crystal	symmetry	case	theory	true compressive stress (at 0.8% compressive strain) [GPa]	true compressive stress (at 2% compressive strain) [GPa]	true compressive stress (at 4% compressive strain) [GPa]	true compressive stress (at 6% compressive strain) [GPa]	true compressive stress (at 8% compressive strain) [GPa]	true compressive stress (at 10% compressive strain) [GPa]
cadmium telluride CdTe	F-43m	compression ∥ [111], all other σ_ij = 0	RPBE	0.36	0.91	1.75	2.59	3.39	4.13